DFT results

| Crystal | Case | Functional | Remark | Initial-state ΔBE(O 1s) vs. the O mean in the defect-free film [eV] | Initial-state O 1s core-level binding energy shift relative to the same atom in the defect-free structure [eV] |
|---|---|---|---|---|---|
| amorphous In-Zn oxide (In:Zn = 1:5) | O atom (bonded to 1 In and 3 Zn; to 1 In and 2 Zn without the defect; 2.78 Å from the defect) at interstitial H (charge -1; as a hydroxyl; nearest metals Zn at 2.4 Å, Zn at 2.4 Å, Zn at 2.6 Å, Zn at 2.8 Å and In at 2.9 Å) | r2SCAN meta-GGA | not checked against measurements; a learned potential made the glass; it may ionize in a larger cell; metals trap two of the electrons, and in HSE06 such forms are almost never as stable as charge +1; without the cell's charged background, about 0.2 eV higher per unit of positive charge; with the core hole its sign may differ | 0.21 | 0.29 |